Simulation summary

Ge<sub>3</sub>S<sub>4</sub>Se<sub>2</sub>, nanosheet, on the lattice of Sn3S4Se2 | PBEsol | IP 6.4 eV
TiSn3S6Se2 (R-3m) | HSE06 | computed bandgap energy 1.0 eV
ordered Hf<sub>0.5</sub>Ti<sub>0.5</sub>O<sub>2</sub> (P-42<sub>1</sub>m), +0.8% biaxial strain in the (001) plane | HSE06 | computed smallest direct gap 4.073 eV
CsNaTlPO4 (I-4) | HSE06 | effective mass of electrons 1.89 m_e